| formula | symmetry | case | theory | result |
|---|---|---|---|---|
| C | Fd-3m | Be on C's site next to N on C's site, charge 0, spin 1/2, about Cs symmetry, nucleus: C with 4 C at 1.53 to 1.55 Å, 4.01 Å from the atom with the most spin, mean of 2 alike | DD-PBE0 on HSE06 geometries | A_iso(¹³C) 6.96 MHz; anisotropic ¹³C HFC A_aniso (A∥ = A_iso + 2A_aniso) 3.40 MHz; site spin magnetisation (Voronoi-cell integration) 0.022 electrons |
| 4H-carborundum | P6₃mc | boron–magnesium defect pair (B_C–Mg_Si), 4H polytype, charge -2, spin 1/2, on the quasi-cubic site of C and the quasi-cubic site of Si, about C3v symmetry, nucleus: C with 4 Si at 1.86 to 1.92 Å, 2.95 Å from the atom with the most spin, mean of 3 alike | hybrid DFT (HSE06) | A_iso(¹³C) 28.7 MHz; anisotropic ¹³C HFC A_aniso (A∥ = A_iso + 2A_aniso) 3.85 MHz; site spin magnetisation (Voronoi-cell integration) 0.040 electrons; s contribution to the site's PAW-sphere spin magnetisation 0.004 electrons; Np↑ − Np↓ in the atom's PAW sphere 0.020 electrons |